{"formula": "monoclinic intermetallic Sc6MgAl3", "sg": "P2_1/m", "xc": "r2SCAN", "states at the Fermi level [per eV per atom]": 0.78}
{"formula": "Hf2Pd2Al", "sg": "P4/mbm", "xc": "r2SCAN", "states at the Fermi level [per eV per atom]": 0.52}